Relaxed structures from a DFT study of SiH2Br adsorbed on Si-terminated HfSi(210) (axes b < c < a)

They can include metastable forms and reference structures, such as a clean host or a free molecule. Learned potentials proposed many of the starting structures, and made any amorphous part.

A slab (BrH2Hf24Si25), relaxed in rev-vdW-DF2 with the first 20 atoms held:
52
Lattice="11.48 0 0 -4.7718 9.3161 0 0 0 22.5" pbc="T T F"
Si 0.788 1.233 6
Si 4.815 4.577 6
Si -1.598 5.891 6
Si 2.429 9.235 6
Hf 9.566 1.217 6.156
Hf 3.223 2.393 6.156
Hf 7.18 5.875 6.156
Hf 0.837 7.051 6.156
Hf 6.514 2.595 6.669
Hf 0.172 3.771 6.669
Hf 4.129 7.253 6.669
Hf -2.214 8.428 6.669
Si 4.923 0.411 6.825
Si 8.95 3.754 6.825
Si 2.537 5.069 6.825
Si 6.564 8.412 6.825
Si 2.329 3.303 8.543
Si 7.395 4.618 8.543
Si -0.057 7.961 8.543
Si 5.009 9.276 8.543
Hf 4.689 4.609 8.744
Hf 2.298 9.268 8.749
Hf 0.74 1.106 8.757
Hf -1.654 5.774 8.762
Hf 4.021 1.337 9.234
Hf 9.176 2.483 9.242
Hf 1.645 5.998 9.245
Hf 6.801 7.138 9.228
Si 0.071 3.777 9.342
Si 4.068 7.175 9.348
Si 6.45 2.52 9.352
Si -2.31 8.429 9.407
Si -0.134 2.146 11.233
Hf 2.258 3.35 11.181
Hf 7.375 4.526 11.178
Hf -0.128 7.999 11.186
Hf 5.021 9.191 11.218
Si 4.963 3.316 11.331
Si 2.579 7.979 11.35
Si -2.528 6.749 11.354
Hf 6.753 1.241 11.627
Hf -0.797 4.759 11.629
Hf 4.349 5.888 11.61
Hf 1.54 0.096 11.813
Si 4.017 1.203 12.034
Si 9.036 2.59 12.026
Si 6.652 7.115 11.995
Si 1.605 5.857 12.062
Si 10.565 0.58 13.738
H -0.799 1.923 14.39
Br 1.456 0.045 14.491
H 5.166 8.99 14.768

A slab (BrH2Hf24Si25), relaxed in rev-vdW-DF2 with the first 20 atoms held:
52
Lattice="11.48 0 0 -4.7718 9.3161 0 0 0 22.5" pbc="T T F"
Si 0.788 1.233 6
Si 4.815 4.577 6
Si -1.598 5.891 6
Si 2.429 9.235 6
Hf 9.566 1.217 6.156
Hf 3.223 2.393 6.156
Hf 7.18 5.875 6.156
Hf 0.837 7.051 6.156
Hf 6.514 2.595 6.669
Hf 0.172 3.771 6.669
Hf 4.129 7.253 6.669
Hf -2.214 8.428 6.669
Si 4.923 0.411 6.825
Si 8.95 3.754 6.825
Si 2.537 5.069 6.825
Si 6.564 8.412 6.825
Si 2.329 3.303 8.543
Si 7.395 4.618 8.543
Si -0.057 7.961 8.543
Si 5.009 9.276 8.543
Hf 4.693 4.635 8.728
Hf 0.737 1.116 8.757
Hf -1.647 5.771 8.756
Hf 2.304 9.266 8.762
Hf 4.028 1.332 9.214
Hf 1.65 6.003 9.246
Hf 6.789 7.152 9.246
Hf 9.184 2.476 9.254
Si 0.071 3.765 9.35
Si -2.315 8.421 9.348
Si 6.463 2.516 9.371
Si 4.076 7.184 9.427
Si 4.896 3.303 11.146
Hf 2.218 3.353 11.175
Hf 7.372 4.539 11.182
Hf -0.145 8.025 11.178
Hf 4.989 9.214 11.198
Si -0.137 2.087 11.346
Si -2.531 6.757 11.346
Si 2.573 7.996 11.383
Hf 1.59 0.101 11.619
Hf -0.8 4.759 11.626
Hf 6.719 1.301 11.747
Hf 4.383 5.846 11.835
Si 3.966 1.23 12.04
Si 6.668 7.254 12.029
Si 9.074 2.546 12.053
Si 1.58 5.881 12.06
H 6.305 2.146 13.639
Si 6.821 3.672 13.58
Br 4.644 4.754 14.378
H 7.439 3.679 14.95

A slab (BrH2Hf24Si25), relaxed in rev-vdW-DF2 with the first 20 atoms held:
52
Lattice="11.48 0 0 -4.7718 9.3161 0 0 0 22.5" pbc="T T F"
Si 0.788 1.233 6
Si 4.815 4.577 6
Si -1.598 5.891 6
Si 2.429 9.235 6
Hf 9.566 1.217 6.156
Hf 3.223 2.393 6.156
Hf 7.18 5.875 6.156
Hf 0.837 7.051 6.156
Hf 6.514 2.595 6.669
Hf 0.172 3.771 6.669
Hf 4.129 7.253 6.669
Hf -2.214 8.428 6.669
Si 4.923 0.411 6.825
Si 8.95 3.754 6.825
Si 2.537 5.069 6.825
Si 6.564 8.412 6.825
Si 2.329 3.303 8.543
Si 7.395 4.618 8.543
Si -0.057 7.961 8.543
Si 5.009 9.276 8.543
Hf 0.743 1.098 8.763
Hf 4.688 4.609 8.753
Hf -1.637 5.755 8.755
Hf 2.295 9.263 8.765
Hf 4.029 1.341 9.242
Hf 9.18 2.484 9.244
Hf 6.796 7.146 9.242
Hf 1.631 5.995 9.268
Si 4.064 7.176 9.347
Si 6.454 2.52 9.353
Si 0.078 3.747 9.378
Si -2.302 8.409 9.352
Hf 2.249 3.259 11.175
Hf 7.383 4.515 11.181
Hf -0.157 8.01 11.227
Hf 4.99 9.172 11.188
Si 4.963 3.32 11.338
Si -2.534 6.711 11.287
Si 2.589 7.974 11.342
Si -0.155 2.058 11.351
Hf 1.602 0.086 11.627
Hf 6.744 1.236 11.622
Hf 4.428 5.911 11.608
Hf -0.8 4.719 11.736
Si 1.759 5.737 12.014
Si 3.99 1.22 12.059
Si 9.028 2.518 12.056
Si 6.696 7.204 12.068
H -0.51 8.055 13.264
Si 0.533 6.914 13.618
Br -0.928 5.251 14.499
H 1.212 7.371 14.866

A slab (BrH2Hf24Si25), relaxed in rev-vdW-DF2 with the first 20 atoms held:
52
Lattice="11.48 0 0 -4.7718 9.3161 0 0 0 22.5" pbc="T T F"
Si 0.788 1.233 6
Si 4.815 4.577 6
Si -1.598 5.891 6
Si 2.429 9.235 6
Hf 9.566 1.217 6.156
Hf 3.223 2.393 6.156
Hf 7.18 5.875 6.156
Hf 0.837 7.051 6.156
Hf 6.514 2.595 6.669
Hf 0.172 3.771 6.669
Hf 4.129 7.253 6.669
Hf -2.214 8.428 6.669
Si 4.923 0.411 6.825
Si 8.95 3.754 6.825
Si 2.537 5.069 6.825
Si 6.564 8.412 6.825
Si 2.329 3.303 8.543
Si 7.395 4.618 8.543
Si -0.057 7.961 8.543
Si 5.009 9.276 8.543
Hf -1.63 5.762 8.729
Hf 0.736 1.113 8.773
Hf 4.688 4.614 8.751
Hf 2.298 9.273 8.753
Hf 4.029 1.352 9.245
Hf 9.183 2.487 9.25
Hf 1.644 5.999 9.235
Hf 6.791 7.152 9.226
Si 6.45 2.526 9.352
Si 0.079 3.775 9.411
Si 4.064 7.184 9.353
Si -2.303 8.43 9.361
Hf 2.26 3.343 11.191
Hf 7.372 4.52 11.178
Si -2.567 6.708 11.153
Hf -0.135 8.009 11.211
Hf 5.003 9.179 11.186
Si 2.585 7.977 11.344
Si -0.141 2.088 11.37
Si 4.966 3.345 11.352
Hf 6.74 1.245 11.623
Hf 4.366 5.908 11.622
Hf 1.618 0.055 11.709
Hf -0.838 4.784 11.817
Si 1.644 5.842 12.024
Si 3.989 1.259 12.056
Si 9.044 2.513 12.06
Si 6.682 7.179 12.06
H -0.067 7.901 13.211
Si -1.571 8.247 13.614
Br -1.614 5.76 14.3
H -1.177 8.704 14.996

A slab (BrH2Hf24Si25), relaxed in rev-vdW-DF2 with the first 20 atoms held:
52
Lattice="11.48 0 0 -4.7718 9.3161 0 0 0 22.5" pbc="T T F"
Si 0.788 1.233 6
Si 4.815 4.577 6
Si -1.598 5.891 6
Si 2.429 9.235 6
Hf 9.566 1.217 6.156
Hf 3.223 2.393 6.156
Hf 7.18 5.875 6.156
Hf 0.837 7.051 6.156
Hf 6.514 2.595 6.669
Hf 0.172 3.771 6.669
Hf 4.129 7.253 6.669
Hf -2.214 8.428 6.669
Si 4.923 0.411 6.825
Si 8.95 3.754 6.825
Si 2.537 5.069 6.825
Si 6.564 8.412 6.825
Si 2.329 3.303 8.543
Si 7.395 4.618 8.543
Si -0.057 7.961 8.543
Si 5.009 9.276 8.543
Hf 0.736 1.107 8.753
Hf 4.687 4.597 8.758
Hf -1.649 5.766 8.756
Hf 2.29 9.264 8.786
Hf 4.027 1.344 9.221
Hf 9.175 2.484 9.241
Hf 1.643 6.005 9.249
Si 0.076 3.763 9.342
Hf 6.799 7.147 9.251
Si 4.083 7.17 9.328
Si 6.455 2.518 9.396
Si -2.309 8.421 9.354
Hf 2.235 3.331 11.171
Hf 7.369 4.531 11.193
Si 2.624 7.943 11.226
Hf 4.991 9.185 11.189
Si -0.152 2.078 11.326
Si 4.959 3.318 11.344
Si -2.548 6.725 11.335
Hf -0.173 7.998 11.255
Hf 1.572 0.084 11.628
Hf -0.805 4.729 11.614
Hf 4.37 5.89 11.608
Hf 6.737 1.216 11.776
Si 3.916 1.25 11.986
Si 9.054 2.552 12.051
Si 1.626 5.828 12.056
Si 6.655 7.194 12.074
H -0.199 8.078 13.435
Si 1.372 8.211 13.415
Br 6.451 1.153 14.504
H 1.96 7.533 14.595
